First-principles data

crystal & symmetry & theory & remark & E$_{form}$ [eV/atom] \\
\hline
Cu4Zn5 & I4/mmm & SCAN+rVV10 & doubtful: it includes the strain energy of another functional's geometry & -0.08 \\
ordered Hf$_{0.5}$Zr$_{0.5}$NbSi & I4mm & rev-vdW-DF2 & doubtful: it includes the strain energy of another functional's geometry & -0.72 \\
ordered Zn$_{0.75}$Hg$_{0.25}$S$_{0.5}$Se$_{0.5}$ & C2 & MACE-MPA-0 (machine-learned potential) & - & -0.61 \\
ordered Sn$_{0.75}$Ge$_{0.25}$Te$_{0.625}$Se$_{0.375}$ & Immm & SG4 & - & -0.28 \\
Nb$_3$W$_2$Mo$_3$ & P$\bar{1}$ & GGA-PBEsol & doubtful: it relaxed to a cell whose proportions differ from the given one's by over 8% & -0.12 \\
Ag$_4$Cu & C2/c & r2SCAN+rVV10 & doubtful: it includes the strain energy of another functional's geometry & 0.07 \\
WNi$_2$ & P6/mmm & GGA-PBEsol & - & -0.08 \\
ordered In$_{0.6}$Al$_{0.2}$Ga$_{0.2}$P$_{0.2}$As$_{0.8}$ & C2 & r2SCAN meta-GGA & - & -0.43 \\
MnFe$_2$PdNi$_2$ & P4mm & MACE-MPA-0 (machine-learned potential) & - & -0.03 \\
Ag4In4TeSe7 & P1 & GGA-PBEsol & - & -0.32 \\
PdCuAl$_2$ & Fm$\bar{3}$m & r2SCAN+SOC & doubtful: it includes the strain energy of another functional's geometry & -0.57 \\
Nb$_3$TaVN$_5$ & Cm & AM05 & doubtful: it includes the strain energy of another functional's geometry & -1.23 \\